Compound  Symmetry  Case  Functional  Calculated Kane energy of the transition across the least direct gap [eV]
PbFCl-type calcium bromide fluoride  -  gap: HSE06, wavelength: 589, thickness: 500  r2SCAN meta-GGA  0.00
Mg19BeSe19S  R3m  gap: G0W0, wavelength: 589, thickness: 500  r2SCAN meta-GGA  0.03
inverse spinel nickel manganite  P4₁22  gap: HSE06, wavelength: 589, thickness: 500  r2SCAN+U  0.00
GeSi₂O₆  C2  gap: G0W0, wavelength: 589, thickness: 500  r2SCAN meta-GGA  0.05
layered lithium niobite  -  -  r2SCAN meta-GGA  3.03
GaGeSe  R-3m  -  r2SCAN+D4  0.52
SiTeSe  C2/m  -  r2SCAN+rVV10  0.03
B₃N₂  I-43d  -  r2SCAN meta-GGA  0.18